Simulation summary

Q: What does HSE06 give for a Po substitutional on S in tetragonal In2S2Se (space group I41md, No. 109) (1 out of 16)?
A: The a-axis length is 7.471 Å, the lattice constant c is 11.59 Å, the average nearest-neighbor distance at the 3-coordinate dopant site is 2.883 Å and the ΔV_atom/V_atom is 1.913 %.

Q: What does PBEsol give for neutral Sc on the In site in tetragonal Sc-In-Al compound Sc3In2Al (space group P4/mmm, No. 123) (24-atom supercell, referenced to the pure elements)?
A: The defect formation enthalpy ΔHf is 0.8 eV.

Task: estimate the OFR2 result for Hf6N5 (space group C2/m).
Answer: DOS within ~0.4 eV of EF 0.345 states/eV per atom

Task: estimate the PBEsol result for a neutral native Si interstitial in rhombohedral Y8SiTe3Se3 (space group R-3m, No. 166) (supercell size: 30 atoms).
Answer: DOS within ~0.4 eV of EF 0.422 states/eV per atom

Task: estimate the PBEsol result for a (100) slab of tetragonal silver cadmium gallium sulfide (AgCd2GaS4) (space group I-42m, No. 121) (5.7 Å slab).
Answer: electron affinity (EA) 4.6 eV

Task: estimate the HSE06 result for a Cd substitutional on Al (site 1 of 5) in rhombohedral ordered AlP0.2Sb0.8 (space group R3m, No. 160) (1 out of 20).
Answer: calculated widest band gap in the vicinity of the Fermi level 1.286 eV and calculated E_gap (HOMO-LUMO) 0.000 eV

Q: What does EV93 give for Ca4Pd2N (space group I4/mmm)?
A: The DOS within ~0.4 eV of EF is 0.434 states/eV per atom.

Q: What does GAM give for Hf substituting for Pt in L12 TiPt3 (space group Pm-3m) (1 in 24) (remark: doubtful)?
A: The DOS within ~0.4 eV of EF is 0.724 states/eV per atom.

Q: What does r2SCAN give for Ag4Cd2SiGeS4Se4 (space group Amm2)?
A: The average volume per atom is 24 Å³/atom.

Q: What does PBEsol give for a neutral Ni vacancy (site 2 of 3) in rhombohedral palladium nickel selenide (PdNi3Se6) (space group R3, No. 146) (supercell size: 30 atoms)?
A: The DOS within ~0.4 eV of EF is 0.583 states/eV per atom.

Q: What does PBEsol give for a neutral Al vacancy (next to 4 As) in orthorhombic InAlPAs (space group Pmm2, No. 25) (32-atom supercell, referenced to the pure elements) (remark: doubtful)?
A: The defect formation enthalpy ΔHf is 3.9 eV.

Q: What does HSE06 give for the (11-20) surface of ScZrSnC (space group P-6m2) (6.7 Å film)?
A: The work function is 3.0 eV.